Calculated properties

When the Si2Cl6* → 2 SiCl3* reaction on silicon-terminated tetragonal MoSi2(112) precovered with 4.8 bromine atoms per nm² (surface cell area 1.24 nm²) is calculated with rev-vdW-DF2 (remark: this method missed its lab check on clean surfaces' barriers; the surface itself rearranges; the layer rearranges into a higher form than its reference, and a lower one may exist; the barrier may be too low, as DFT didn't follow the whole path; DFT didn't follow the whole path), the transition-state energy relative to the adsorbed reactant is 2.22 eV and the apparent activation barrier, referenced to the gas-phase reactant is 1.84 eV.
We ran r2SCAN on HSE06 geometries on a H_i-V_Ga pair in GaP (charge -1, spin 1/2, about Cs symmetry, nucleus: P with 3 Ga at 2.32 to 2.34 Å, 3.67 Å from the atom with the most spin, mean of 2 alike) and found that its spin density integrated over the atom's Voronoi cell is 0.058 electrons.
We ran ωB97M-V with measured sublimation enthalpies and rev-vdW-DF2's formation energy of the solid on the reaction Ni(EtCp)2(g) + 3 Al(N(CH3)2)3(g) → NiAl3(s) + 23/2 C2H2(g) + 9 HCN(g) + 20 H2(g) (remark: this method missed its lab check) and found that its ΔH_298K for the reaction is 43.10 eV.
When Zr on Al's site next to Zr on Al's site in α-Al2O3 (R-3c) (charge 0, atom: O with 2 Al at 1.83 Å and 2 Zr at 2.17 Å, 2.2 Å from the defect) is calculated with HSE06 ΔSCF on r2SCAN geometries (remark: such values missed their lab check; the ground state's spin is unsure), the ΔEB(O 1s) relative to the perfect crystal is -0.38 eV.
We ran r2SCAN+rVV10 on the etch step (*Si)2SiBr2 → the surface without it + SiBr2(g) (SiBr2 leaving; once the site has reacted with 1 HBr) on Si(111) with a monolayer of H (one on each outermost Si atom) (1.15 nm² surface cell) (remark: the saddle may be that of another motion; so low a frequency is only rough) and found that its TS imaginary frequency (lower bound) is 23 cm-1.
When the oxidative addition reaction RuH2(PF3)3 + NH3 → RuH3(NH2)(PF3)3 in the gas phase is calculated with PBE0-D3(BJ)//ωB97X-D3(BJ) (remark: the same calculation in ωB97M-V missed its lab check on transition metals' reaction enthalpies; a species has a lower, rearranged form; a species is a high-lying triplet, not what would really form), the enthalpy change of the reaction at 298 K is 258.0 kJ/mol.
When the V_Zr defect in zircon (ZrSiO4) (spin-polarized, total moment 0 μB at charge state 0 and 1 μB at charge state -1, not the lowest-energy structure but a metastable one at charge state -1) is calculated with r2SCAN + one-dimensional multiphonon theory with HSE06 coupling (remark: the spin is unsure; a lower electronic state was found; one charge is never the lowest (negative U); the carrier changes its orbital on the way; near or past the s-wave limit, so it only shows fast capture; such values missed their lab check badly, and real capture can be far faster), the σp(T = 300 K) for direct multiphonon capture of a hole at a defect of charge -1 is 2.5e-13 cm².
When the reaction Sc(N(CH3)2)2* → Sc(N(CH3)2)* + N(CH3)2* on Sc/Si-terminated ScSi(010) (axes c < a < b) is calculated with r2SCAN+rVV10//rev-vdW-DF2 (remark: this method puts whole depositions too far uphill), the reaction energy at infinite separation of the adsorbed species is 1.00 eV.
When a C atom (in C9H17N2Zr; bonded to 3 H and N; C-N 1.47 Å) of the adsorbed product of the step O-H* + ZrCp(NMe2)3 → O-Zr(C5H5)(NMe2)2* + HNMe2 on a-HfO2 (6.7 OH/nm²) (adsorbate coverage of 0.84 per nm²) is calculated with r2SCAN on r2SCAN+rVV10 geometries (remark: one small patch, and a learned potential made the glass; the product may have lower forms), the initial-state Bader charge of C (no core hole) is 0.26 e, the C Bader charge (core-hole state, incl. hole charge) is -0.82 e and the increase in the adsorbate's Bader electron population with the core hole (an overestimate of the charge transfer) is 0.13.
When the V_Si–S complex in TaSi2 (P6222) (5 Ta and 7 Si around the S atom, energy to form the vacancy counted, S2 gas as the S source, removed Si placed in a pure Si reservoir) is calculated with PBEsol on rescaled r2SCAN geometries (remark: not checked against measurements), the dissolution energy neglecting zero-point vibrations is 0.08 eV and the heat of solution with the ZPE correction calculated in r2SCAN is 0.11 eV.
We ran rev-vdW-DF2 on RuCl4* → RuCl3* + Cl* on Al/Ru-terminated RuAl(110) (remark: this method puts whole depositions too far uphill) and found that its reaction energy at infinite separation of the adsorbed species is 0.30 eV.
When 2-atom Pd cluster on the Ti(0001) surface (most stable configuration found, no reaction with the surface) is calculated with r2SCAN+rVV10 (remark: this method missed its lab check; the slab's magnetism may be an artefact), the average adatom–adatom binding energy per atom of the cluster, isolated-adatom reference (positive = attractive) is 0.12 eV, the single-atom removal energy, referenced to an isolated adatom on the surface is 0.24 eV and the binding energy per atom relative to free atoms (positive = bound) is 5.11 eV.
When a shorted capacitor of wurtzite Al0.86Sc0.14N (0001) between N-ended VN(111) electrodes (8 cation planes thick, ordered alloy with zigzag chains of the rarer cation, rock-salt VN strained to fit the film, abrupt single-domain model) is calculated with spin-polarized r2SCAN+rVV10 on geometries relaxed without spin (remark: the same calculation in r2SCAN+rVV10 missed its lab check; an electrode reconstructed; includes any change in the interface's bonding), the Φn(P away from electrode) − Φn(P toward electrode) is -0.18 eV.
We ran optB86b-vdW on a stack of MoS2, MoS2 and WS2 (bottom to top) in AbA BcB CaC stacking (stacking written from the bottom layer up, anion sites capitalized, lattice mismatch fully accommodated by strain) (remark: not checked against measurements; this method probably binds layers somewhat too strongly) and found that its interlayer binding energy per unit area per interface is 25.13 meV Å⁻².
We ran r2SCAN with HSE06 band edges on the Ba_Al defect in Al7BN8 (Cm) (ordered alloy, 4-fold N-coordinated 4b site, mean host bond length 1.90 Å, optimal growth conditions for incorporation on this site, μ(Ba) = -1.12 eV and μ(Al) = -2.23 eV with respect to the elements) (remark: a lower state may be missing; the host itself is unstable; the chemical potentials are unsure; not converged with the cell's size; an unsure finite-size correction; not checked against measurements) and found that its energy of formation for net charge +3 with the electron chemical potential at the VBM is 2.04 eV.
When an extra Mo atom in amorphous Ge2As3Se5 (charge 0, mean over cells' lowest sites) is calculated with HSE06 on r2SCAN geometries (remark: not checked against measurements; a learned potential made the glass; the guest binds to a flaw of the glass in some cells), the insertion energy relative to an isolated Mo atom is -5.01 eV.